HSE06 run on ScNbAs (scandium niobium arsenide) (P4/nmm), zirconium at the scandium position, substitution level 1/8 finished: DOS near E_F (about ±0.4 eV) = 0.372 states/eV per atom
MACE-MPA-0 (machine-learned potential) run on CrNi4 (I4/m), (110) surface, 3.9 Å film finished: surface formation energy = 2.6 J m⁻²
r2SCAN run on Y2NiIn (P4/mmm), (110) surface, 4.8 Å film finished: theoretical electronic band gap = 0.0 eV
r2SCAN run on Sn2Te5 (tin telluride) (C2/m), (010) facet, 10.7 Å slab finished: surface formation energy = 0.3 J m⁻²